Simulation summary

At the DFT (r2SCAN) level, Mn2CoGe2 [P-6m2, hexagonal] shows a formation energy of -0.2 eV atom⁻¹.
At the Quantum ESPRESSO (PBE, charged gate) level, the F/Si4/H slab under 1% compressive strain at an electron density of 1.5×10¹³ cm⁻² shows a Stark shift ΔEg of 31 meV, a gate voltage Vg of 0.0171 V and a capacitive effective thickness of 1.82 nm.